DFT results

r2SCAN+rVV10 gives a free-standing (100) film of 8 cation layers cut from tetragonal (P42/nmc) ZrO2 (indexed on a 3.6 × 3.6 × 5.2 Å cell, bare) (remark: not checked against measurements; the film left that phase as it relaxed, and what it became depends on the search) a half the slab's total excess 2D stress along the 5.20 Å lattice vector (tensile positive) of -6.46 N/m, an excess stress per surface transverse to the 5.20 Å cell edge (positive values tensile) of 8.80 N/m and a magnitude of the shear component of the excess stress per face along the 5.20 Å axis of 0.04 N/m.